Formula, Space group, Functional, ΔH_f [eV per atom]
Ti3Rh3SiP2, P-62m, r²SCAN+rVV10, -1.2
KRhTe2, R-3m, r²SCAN+rVV10, -0.7
Ag3Ge2Si3P6, I-43m, DFT-r2SCAN, -0.2
Hg3Te2I2, Cmm2, r²SCAN+rVV10, -0.2
Ag4Cd4Ga3AlTe6Se6, P2, DFT-r2SCAN, -0.5
W12Si23Bi4As, I4/mmm, DFT-r2SCAN, -0.2
NaLiBeF4, Pnma, DFT-r2SCAN, -3.3
Mg2AsP, P212121, DFT-r2SCAN, -0.6
GeAs, R3m, DFT-r2SCAN, 0.0
Li6MoO6, R-3, DFT-r2SCAN, -2.2
MoAsSe2, P3, r²SCAN+rVV10, -0.5
BaLa2O2F4, I4/mmm, DFT-r2SCAN, -4.2